DFT results

Within r2SCAN+rVV10, the etch step (*O)(*Si)(*SiH)SiF + HF(g) + H2O(g) → (*O)(*SiH)SiF2 + *SiH + H2O(g) (HF breaking the Si-Si back bond, with H2O as the proton's relay; O inserted in one of its back bonds) on H-Si(100) surface (2×1, 1 H on each dimer atom) (1.18 nm² cell) (remark: the saddle covers only a later part of the step) is found to have a Si-F distance at the transition state (a bond that the reaction forms) of 1.68 Å, a O-H distance at the transition state (a bond that the reaction forms) of 1.03 Å, a Si-H distance at the transition state (a bond that the reaction forms) of 2.45 Å, a scissile F–H bond length in the transition structure of 1.42 Å, a scissile O–H bond length in the transition structure of 1.00 Å and a scissile Si–Si bond length in the transition-state geometry of 2.75 Å.

Within r2SCAN+rVV10, the etch step (*N)2SiF2 + HF(g) + HF(g) → (*N)SiF3 + *NH + HF(g) (HF breaking the Si-N back bond, with a second HF as the proton's relay; once the site has reacted with 1 HF) on amorphous Si3N4 surface bearing 4.3 fluorine atoms and 4.3 NH groups per square nanometer (at the Si that starts bonded to F at 1.58, F at 1.58, N at 1.72 and N at 1.74 Å, whose 1.72 Å bond breaks, 1.16 nm² cell) (remark: one patch of a glass that a learned potential made; one site of one small amorphous model; the saddle covers only part of the step; the surface is metastable, as it has a lower form) is found to have a Si-F distance at the transition state (a bond that the reaction forms) of 2.16 Å, a F-H distance at the transition state (a bond that the reaction forms) of 1.24 Å, a N-H distance at the transition state (a bond that the reaction forms) of 1.13 Å, a F-H distance at the transition state (a bond that the reaction breaks, shorter of two) of 1.07 Å, a F-H distance at the transition state (a bond that the reaction breaks, longer of two) of 1.35 Å and a scissile Si–N bond length in the transition structure of 1.84 Å.

Within r2SCAN+rVV10, the etch step (*O)2Si(CH3)2 + HF(g) + H2O(g) → (*O)SiF(CH3)2 + *OH + H2O(g) (HF breaking the Si-O back bond, with H2O as the proton's relay) on amorphous SiO2 slab with 4.1 Si-bound CH3 groups per nm² of surface (at the Si that starts bonded to O at 1.64, O at 1.65, C at 1.84 and C at 1.85 Å, whose 1.65 Å bond breaks, 1.45 nm² cell) (remark: one patch of a glass that a learned potential made; one site of one small amorphous model) is found to have a Si-F distance at the transition state (a bond that the reaction forms) of 1.93 Å, a O-H distance at the transition state (a bond that the reaction forms, shorter of two) of 1.03 Å, a O-H distance at the transition state (a bond that the reaction forms, longer of two) of 1.21 Å, a scissile F–H bond length in the transition structure of 1.48 Å, a scissile O–H bond length in the transition structure of 1.21 Å and a scissile Si–O bond length in the transition structure of 1.79 Å.

Within r2SCAN+rVV10, the etch step (*Si)SiF3 + HF(g) → *SiH + SiF4(g) (HF breaking the last Si-Si back bond; once the site has reacted with 2 HF) on Si0.5Ge0.5(100)-(2×1), with one H on each dimer atom (at a site where one Si atom starts bonded to F at 1.58, F at 1.59, F at 1.59, Si at 2.33 Å, 1.22 nm² cell) (remark: one random arrangement of the alloy) is found to have an interatomic Si-F distance in the activated complex (bond made by the reaction) of 1.92 Å, an interatomic Si-H distance in the activated complex (bond made by the reaction) of 1.84 Å, a F-H separation at the saddle point (bond broken in the reaction) of 1.17 Å, a Si–Si distance at the saddle point, bond broken by the reaction of 2.62 Å and a minimum possible magnitude of the TS imaginary frequency of 988 cm^-1.